{"compound": "GaGeS", "space_group": "No. 166", "method": "HSE06 + SOC", "Seebeck coefficient α at 600 K without doping [uV/K]": -134, "Seebeck coefficient α at 900 K without doping [uV/K]": -103}
{"compound": "ordered Hf0.5Ti0.5Se2", "space_group": "No. 10", "method": "HSE06 + SOC", "thermopower S at 300 K (undoped, direction of third-highest electrical conductivity) [uV/K]": -117, "thermopower S at 600 K (undoped, direction of third-highest electrical conductivity) [uV/K]": 105, "thermopower S at 900 K (undoped, direction of third-highest electrical conductivity) [uV/K]": 192}
{"compound": "TlSe-type InGaTe2", "space_group": "I4/mcm", "method": "r2SCAN + SOC", "remark": "The undoped crystal's own electrons and holes change the coefficient by 10 μV/K or more up to 10²⁰ per cm³ at 300 K, up to 10²⁰ at 600 K and up to 10²⁰ at 900 K, and the second set's often at heavier doping and lower temperature too. Those values, of which some even have their sign reversed, hang on the overlap, and on giving electrons and holes the same relaxation time. r2SCAN can close a real gap. HSE06 gives these bands a gap of 0.05 eV", "undoped a-axis Seebeck coefficient at 300 K [uV/K]": 11, "undoped a-axis Seebeck coefficient at 600 K [uV/K]": 8, "undoped a-axis Seebeck coefficient at 900 K [uV/K]": -2, "undoped c-axis Seebeck coefficient at 300 K [uV/K]": -122, "undoped c-axis Seebeck coefficient at 600 K [uV/K]": -163, "undoped c-axis Seebeck coefficient at 900 K [uV/K]": -171}
{"compound": "FePSe", "space_group": "No. 14", "method": "r2SCAN + SOC", "remark": "The undoped crystal's own electrons and holes change the coefficient by 10 μV/K or more up to 10¹⁸ per cm³ at 300 K, up to 10²⁰ at 600 K and up to 10²⁰ at 900 K, and the second set's often at heavier doping and lower temperature too. Those values, of which some even have their sign reversed, hang on the gap, and on giving electrons and holes the same relaxation time. r2SCAN usually makes a gap too narrow. HSE06 gives these bands a gap of 0.94 eV", "Seebeck coefficient α at 300 K without doping [uV/K]": 91, "Seebeck coefficient α at 600 K without doping [uV/K]": 27, "Seebeck coefficient α at 900 K without doping [uV/K]": -16}
{"compound": "Ca3GeN3", "space_group": "R-3", "method": "HSE06 + SOC", "undoped a-axis Seebeck coefficient at 900 K [uV/K]": -487, "undoped c-axis Seebeck coefficient at 900 K [uV/K]": 148}
{"compound": "Cu2HgSnSe2S2", "space_group": "No. 42", "method": "r2SCAN + SOC", "remark": "The undoped crystal's own electrons and holes change the coefficient by 10 μV/K or more up to 10¹⁹ per cm³ at 300 K, up to 10²⁰ at 600 K and up to 10²⁰ at 900 K, and the second set's often at heavier doping and lower temperature too. Those values, of which some even have their sign reversed, hang on the gap, and on giving electrons and holes the same relaxation time. r2SCAN usually makes a gap too narrow. HSE06 gives these bands a gap of 0.54 eV", "undoped a-axis Seebeck coefficient at 300 K [uV/K]": -67, "undoped a-axis Seebeck coefficient at 600 K [uV/K]": -41, "undoped a-axis Seebeck coefficient at 900 K [uV/K]": -48, "Seebeck coefficient along b at zero doping and T = 300 K [uV/K]": -115, "Seebeck coefficient along b at zero doping and T = 600 K [uV/K]": -70, "Seebeck coefficient along b at zero doping and T = 900 K [uV/K]": -66}
{"compound": "AgZnAsO4", "space_group": "No. 82", "method": "r2SCAN + SOC", "undoped a-axis Seebeck coefficient at 900 K [uV/K]": -550, "undoped c-axis Seebeck coefficient at 900 K [uV/K]": -802}
{"compound": "ZrSnS3", "space_group": "No. 62", "method": "r2SCAN + SOC", "remark": "The undoped crystal's own electrons and holes change the coefficient by 10 μV/K or more up to 10¹⁸ per cm³ at 900 K, and the second set's often at heavier doping and lower temperature too. Those values hang on the gap, and on giving electrons and holes the same relaxation time. r2SCAN usually makes a gap too narrow. HSE06 gives these bands a gap of 1.52 eV", "undoped a-axis Seebeck coefficient at 600 K [uV/K]": 932, "undoped a-axis Seebeck coefficient at 900 K [uV/K]": 571, "Seebeck coefficient along b at zero doping and T = 600 K [uV/K]": -541, "Seebeck coefficient along b at zero doping and T = 900 K [uV/K]": -395, "undoped c-axis Seebeck coefficient at 600 K [uV/K]": 732, "undoped c-axis Seebeck coefficient at 900 K [uV/K]": 521}
{"compound": "kesterite Ag2ZnGeSe4", "method": "r2SCAN + SOC", "remark": "The undoped crystal's own electrons and holes change the coefficient by 10 μV/K or more up to 10¹⁹ per cm³ at 900 K, and the second set's often at heavier doping and lower temperature too. Those values, of which some even have their sign reversed, hang on the gap, and on giving electrons and holes the same relaxation time. r2SCAN usually makes a gap too narrow. HSE06 gives these bands a gap of 1.23 eV", "undoped a-axis Seebeck coefficient at 600 K [uV/K]": -400, "undoped a-axis Seebeck coefficient at 900 K [uV/K]": -272, "undoped c-axis Seebeck coefficient at 600 K [uV/K]": -395, "undoped c-axis Seebeck coefficient at 900 K [uV/K]": -282}
{"compound": "Ba4AsPO", "space_group": "No. 63", "method": "HSE06 + SOC", "Seebeck coefficient α at 600 K without doping [uV/K]": -347, "Seebeck coefficient α at 900 K without doping [uV/K]": -332}
{"compound": "CaAgAs", "space_group": "No. 189", "method": "HSE06 + SOC", "undoped a-axis Seebeck coefficient at 300 K [uV/K]": 25, "undoped a-axis Seebeck coefficient at 600 K [uV/K]": -12, "undoped a-axis Seebeck coefficient at 900 K [uV/K]": -30, "undoped c-axis Seebeck coefficient at 300 K [uV/K]": 18, "undoped c-axis Seebeck coefficient at 600 K [uV/K]": 36, "undoped c-axis Seebeck coefficient at 900 K [uV/K]": 49}
{"compound": "GeTe", "space_group": "No. 62", "method": "r2SCAN + SOC", "remark": "The undoped crystal's own electrons and holes change the coefficient by 10 μV/K or more up to 10¹⁹ per cm³ at 600 K and up to 10²⁰ at 900 K, and the second set's often at heavier doping and lower temperature too. Those values, of which some even have their sign reversed, hang on the gap, and on giving electrons and holes the same relaxation time. r2SCAN usually makes a gap too narrow. HSE06 gives these bands a gap of 0.48 eV", "undoped c-axis Seebeck coefficient at 300 K [uV/K]": 514, "undoped c-axis Seebeck coefficient at 600 K [uV/K]": 326, "undoped c-axis Seebeck coefficient at 900 K [uV/K]": 245}
{"compound": "Mg2Ge2As3P", "space_group": "No. 5", "method": "r2SCAN + SOC", "undoped thermopower at 900 K with ∇T along the direction of best electrical conduction [uV/K]": -24, "Seebeck coeff. (intrinsic, 2nd most conductive direction, 900 K) [uV/K]": -226, "thermopower S at 900 K (undoped, direction of third-highest electrical conductivity) [uV/K]": -251}
{"compound": "SrYScTe4", "space_group": "No. 10", "method": "HSE06 + SOC", "undoped thermopower at 600 K with ∇T along the direction of best electrical conduction [uV/K]": -14, "undoped thermopower at 900 K with ∇T along the direction of best electrical conduction [uV/K]": -38, "Seebeck coeff. (intrinsic, 2nd most conductive direction, 600 K) [uV/K]": 236, "Seebeck coeff. (intrinsic, 2nd most conductive direction, 900 K) [uV/K]": 136, "thermopower S at 600 K (undoped, direction of third-highest electrical conductivity) [uV/K]": -114, "thermopower S at 900 K (undoped, direction of third-highest electrical conductivity) [uV/K]": -169}
{"compound": "KZn4P3", "space_group": "No. 166", "method": "HSE06 + SOC", "undoped a-axis Seebeck coefficient at 600 K [uV/K]": -363, "undoped a-axis Seebeck coefficient at 900 K [uV/K]": -272, "undoped c-axis Seebeck coefficient at 600 K [uV/K]": -355, "undoped c-axis Seebeck coefficient at 900 K [uV/K]": -354}
{"compound": "Bi3CuS5", "space_group": "No. 12", "method": "r2SCAN + SOC", "remark": "The undoped crystal's own electrons and holes change the coefficient by 10 μV/K or more up to 10¹⁹ per cm³ at 300 K, up to 10²⁰ at 600 K and up to 10²⁰ at 900 K, and the second set's often at heavier doping and lower temperature too. Those values, of which some even have their sign reversed, hang on the gap, and on giving electrons and holes the same relaxation time. r2SCAN usually makes a gap too narrow. HSE06 gives these bands a gap of 0.38 eV", "undoped thermopower at 300 K with ∇T along the direction of best electrical conduction [uV/K]": -97, "undoped thermopower at 600 K with ∇T along the direction of best electrical conduction [uV/K]": -64, "undoped thermopower at 900 K with ∇T along the direction of best electrical conduction [uV/K]": -50, "Seebeck coeff. (intrinsic, 2nd most conductive direction, 300 K) [uV/K]": 90, "Seebeck coeff. (intrinsic, 2nd most conductive direction, 600 K) [uV/K]": 113, "Seebeck coeff. (intrinsic, 2nd most conductive direction, 900 K) [uV/K]": 98}